Formula; Space group; System; Theory; Remark; Result
bare Ir(111) surface; -; "surface Ir atom (bonded to 9 Ir, and to I of the adsorbate; level with the adsorbate-free surface's top heavy atom; one of 6 alike) beside reacted TiI4 (split into I2Ti (on Ir) and 2 × I (on Ir)), surface coverage 0.98 nm⁻²"; r²SCAN on r²SCAN+rVV10 geometries; other products may be lower; "ground-state Bader charge of Ir -0.05 e; Bader charge of Ir with the core hole (hole charge included) -0.20 e; spread of the Ir 4f7/2 initial-state shifts across like atoms (highest minus lowest) 0.10 eV"
cubic C (carbon); Fd-3m; lithium on a lattice site, lowest formation energy configuration for each q; r2SCAN; the spin is unsure; "P_min (q = +1, EF at VBM), lowest principal value of the elastic dipole tensor Pij (P > 0 for expansion) 4.1 eV; middle principal elastic dipole moment at charge +1, Fermi level at VBM (sign convention: positive expands the crystal) 21.8 eV; largest principal elastic dipole component, q = +1, Fermi level referenced to and set at the VBM (positive sign for lattice dilation) 21.8 eV"
a-InGaZnO (In:Ga:Zn = 4:1:1); -; O atom (bonded to 2 In and 1 Ga at 1.83 to 2.09 Å), melt-quench model no. 3, without defects; r²SCAN with semicore states; "such values missed their lab check; a learned potential made the glass"; electric quadrupole coupling constant C_Q of the O-17 nucleus 5.19 MHz
cubic W (wolfram); Im-3m; free-standing (111) nanofilm (thickness 1.19 nm), number of atomic layers: 13, T: 300 K, transport axis: [10-1]; r2SCAN; not checked against measurements; "ballistic conductance per unit width 7.52 G₀/nm; Sharvin conductance per unit area 0.489 ×10¹⁵ S/m²; ballistic conductance per unit area normalised by its bulk value 0.618; conductivity ratio σ/σ_bulk assuming equal, constant relaxation times 0.254"
substitutional Ge at the Ni site 4.2 Å below the Al/Ni-terminated NiAl(110) surface; -; -; r²SCAN+rVV10 on rescaled rev-vdW-DF2 geometries; the same calculation in rev-vdW-DF2 missed its lab check on pure metals; formation energy of substitutional Ge on the Ni site, referenced to solid Ge and ferromagnetic solid Ni 2.57 eV
gaseous AlH2(SiH3); -; name: dihydrido(silyl)aluminium; PBE0-D3(BJ)//ωB97X-D3(BJ); not checked against measurements; "vertical IE 9.68 eV; adiabatic ionization energy 8.79 eV; EA (vertical) 0.65 eV; EA_ad 0.93 eV; vertical electron detachment energy of the anion 1.49 eV"
a free-standing (011) film of 10 cation layers cut from monoclinic (P21/c) HfO2; -; bare; r²SCAN+rVV10; not checked against measurements; "out-of-plane distance between metal-ion layers 1 and 2, numbered from each free surface and averaged over the two 1.255 Å; out-of-plane distance between metal-ion layers 2 and 3, numbered from each free surface and averaged over the two 2.271 Å; out-of-plane distance between metal-ion layers 3 and 4, numbered from each free surface and averaged over the two 1.481 Å; out-of-plane distance between metal-ion layers 4 and 5, numbered from each free surface and averaged over the two 2.161 Å; out-of-plane distance between metal-ion layers 5 and 6, numbered from each free surface and averaged over the two 1.508 Å"
amorphous In-Zn-O (In:Zn = 1:2) containing one interstitial O2 molecule; -; at a site beside a void where it rests at charge 0 as a triplet O2 molecule, with O bonded to In at 2.52 Å, In at 2.55 Å, and O bonded to Zn at 2.49 Å, Fermi level at the conduction band minimum, against O2 gas; HSE06; "a learned potential made the glass; not checked against measurements, and a related check on crystals missed; without dispersion; one site in one model"; "energy of formation for charge state 0 1.78 eV; energy of formation for charge state -1 1.00 eV"
wurtzite zinc monoxide; -; phosphorus at the oxygen position, charge 0, spin 1/2, about C1 symmetry, nucleus: O with 4 Zn at 1.97 to 1.98 Å, 3.22 Å from the atom with the most spin; HSE06; -; p-orbital spin population in the atom's PAW sphere 0.050 electrons
C_S in free-standing puckered monolayer SnS; -; -; HSE06; such values missed their lab check; "(0/1+) donor level above the valence band 0.43 eV; (0/1+) donor level below the conduction band 1.80 eV; ε(+1/0) vs. vacuum -4.78 eV"
α-cristobalite SiO2(101) slab with single (Q3) silanols at a coverage of 4.9 nm⁻²; -; C atom (bonded to 2 H, and to O and Si of the surface) of intact adsorbed CH2, surface coverage 0.61 nm⁻²; r²SCAN ΔSCF on r²SCAN+rVV10 geometries; "its lab check passed, but had no case like this; at best metastable, as a reacted form is lower"; C 1s core-level binding energy (CLBE, from the surface's pre-adsorption vacuum level, aligned to one measured peak) 291.32 eV
pristine (100) surface of TiN; -; "(1-ethyl-1,4-cyclohexadiene)(ethylbenzene)ruthenium adsorbed on a full inhibitor layer of 3-hexyne (bound by hexyne → C6H9* + ½ H2; 2.8 per nm²), less one molecule per cell,, supercell area of 1.78 nm²"; optB88-vdW//r²SCAN+rVV10; not checked against measurements; molecular E_ads, negative for exothermic adsorption -1.22 eV
NH2/NH-terminated amorphous Si3N4 (4.3 NH2/nm², 4.3 NH/nm²); -; "reaction [C4H7O2]* + Hf(NMe2)4 → NMe2* + [C4H7O2]Hf(NMe2)3 (Hf(NMe2)4 = tetrakis(dimethylamido)hafnium) at a full inhibitor layer of butanoic acid (bound by nPrCOOH + NH2* → C4H7O2* + NH3; 4.3 per nm²), less one molecule per cell,, 1.16 nm² supercell, gas pressure 10 Pa"; transition-state theory on rev-vdW-DF2//r²SCAN+rVV10; "not checked against measurements; a higher saddle may lie on the way; its edge-sharing tetrahedra may be unusually reactive; one patch of a glass that a learned potential made; the slab has a lower form; with estimated vibrations"; "log10 of the net rate per site in s⁻¹ at 150 °C, ignoring competing reactions -36.2; log10 of the net rate per site in s⁻¹ at 250 °C, ignoring competing reactions -30.6; log10 of the net rate per site in s⁻¹ at 350 °C, ignoring competing reactions -26.7"
otherwise H-terminated Si(001)-(2×1); -; "reaction GeH4(g) → GeH3* + H* (dissociative adsorption; GeH3 goes to the Ge atom and H to the Si atom) at the two atoms of one dimer (bare Si and bare Ge), surface supercell of 2.36 nm²"; ωB97M-V//r²SCAN+rVV10; not checked against measurements; "ΔE_ads before reaction (negative if bound) -0.44 eV; energy of the product relative to the separated reactants -2.38 eV"
gaseous Ni(CO)2(SMe2); -; name: dicarbonyl(dimethyl sulfide)nickel; binary-encounter-Bethe (BEB) theory on Hartree-Fock orbitals with an ωB97M-V threshold; "not checked against measurements; its ionization threshold is unsure; Hartree-Fock's electronic state may differ from DFT's"; "total electron-impact ionization cross section at 50 eV 14.5 Å²; total electron-impact ionization cross section at 70 eV 16.3 Å²; total electron-impact ionization cross section at 100 eV 16.7 Å²; total electron-impact ionization cross section at 200 eV 14.5 Å²; total electron-impact ionization cross section at 500 eV 9.32 Å²; total electron-impact ionization cross section at 1000 eV 5.89 Å²"
amorphous In-Ga-Zn oxide (In:Ga:Zn = 2:1:3); -; "In atom (neighbours O at 2.08, 2.12, 2.18, 2.21, 2.27 and 2.29 Å; nearest metal Zn at 3.11 Å; 3.53 Å from the defect) at an O vacancy (charge +1; the missing O was bonded to 2 In and 2 Zn; nearest metals Zn at 2.0 Å, In at 2.1 Å, In at 2.4 Å, Zn at 2.8 Å and In at 3.4 Å)"; LAK on r²SCAN geometries; "not checked against measurements; a learned potential made the glass; it may ionize in a larger cell; the isotropic part lacks core polarization; this form is never the stable one in HSE06"; "isotropic hyperfine interaction with the indium-115 nucleus 88.0 MHz; A_min(¹¹⁵In) (hyperfine principal value of smallest magnitude) 87.0 MHz; ¹¹⁵In HFCC (intermediate-magnitude principal component) 88.0 MHz; largest-magnitude eigenvalue of the In-115 hyperfine matrix 89.0 MHz"
F-transfer step from adsorbed CF3C(O)CC(CF3)O to the Cu(111) surface, CF3C(O)CC(CF3)O* → CF2C(O)CC(CF3)O* + F*; -; -; RPBE//rev-vdW-DF2; not checked against measurements; ΔE of reaction with adsorbates at infinite separation 0.94 eV
otherwise H-terminated Si(110); -; "band of the bend of SiH bonded to Ge (mixed with the bend of SiH bonded to three Si; one mode per cell) at the reacting site after the step SiH3* → SiH* + H2(g) (at two bonded surface atoms (Ge-SiH3 and Ge-H)), simulation cell of 1.3 nm²"; r²SCAN+rVV10; "not checked against measurements; this method's intensities are noisy on Si and Ge, and weak ones by twofold or more; the product may have lower forms"; IR intensity per cell with the field normal to the surface 3.6 km/mol
H2 adsorbed on Si-terminated CoSi2(111) precovered with 16.1 Si per nm²; -; 1.12 nm² cell; r²SCAN+rVV10//rev-vdW-DF2; the same calculation in rev-vdW-DF2 missed its lab check on clean surfaces; "adsorbate binding energy (negative = attractive) -0.04 eV; change in adsorbate binding energy from the clean surface (positive = weakened, negative = strengthened) 0.01 eV"
gas-phase reaction Hf(NEtMe)4 + H2S → Hf(NEtMe)3(SH) + HNEtMe; -; -; transition-state theory on r²SCAN-D4//PBE0-D3(BJ); "not checked against measurements; the barrier from the reactants' complex may be much higher"; "base-10 logarithm of the per-molecule reaction rate in s⁻¹ at 200 °C and p(co-reactant) = 100 Pa 2.5; base-10 logarithm of the per-molecule reaction rate in s⁻¹ at 300 °C and p(co-reactant) = 100 Pa 2.3; base-10 logarithm of the per-molecule reaction rate in s⁻¹ at 400 °C and p(co-reactant) = 100 Pa 2.2"
amorphous InGaZnO4 of low density (5.53 g/cm³); -; "In atom (neighbours O at 2.07, 2.07, 2.11, 2.28, 2.39 and 2.48 Å; nearest metal Zn at 3.10 Å), defect-free, quenched sample 8"; LAK ΔSCF on r²SCAN geometries; "not checked against measurements; a learned potential made the glass"; In 3d core-level binding energy shift relative to the In average in the defect-free film -0.16 eV
an isolated pair of neutral Cr and Cs atoms; -; lowest electronic state found, relative to the separate atoms; scalar-relativistic LDA; not checked against measurements; "interaction energy ΔE_int at 1.3 Å 48.05 eV; interaction energy ΔE_int at 1.4 Å 31.82 eV; interaction energy ΔE_int at 1.5 Å 21.11 eV; interaction energy ΔE_int at 1.6 Å 13.98 eV; interaction energy ΔE_int at 1.8 Å 6.146 eV; interaction energy ΔE_int at 2 Å 2.407 eV"
second intermediate in the cleavage of the Si–O bond of the SiO2 cluster model SiF3-OSi(OH)F2 by OH⁻ in aqueous solution; -; "3 further explicit waters, etchant at 1 mol/L, associative path; at this point: adduct"; B3LYP-D4/C-PCM; -; internuclear distance of the scissile Si–O bond to the leaving group 1.665 Å
MoOF3 on O-precovered Mo(110) (10.7 O/nm²); -; A = 1.12 nm²; rev-vdW-DF2; "the layer rearranges into a higher form than its reference, and a lower one may exist; the layer has a lower arrangement that the search missed"; "nearest-neighbor distance from adsorbate Mo to surface Mo 2.52 Å; minimum bond length from adsorbed-species fluorine to surface molybdenum 2.17 Å; minimum bond length from adsorbed-species oxygen to surface molybdenum 2.05 Å; longest Mo–F bond in the adsorbed species 2.13 Å; length of the Mo–O bond in the adsorbed state 2.04 Å"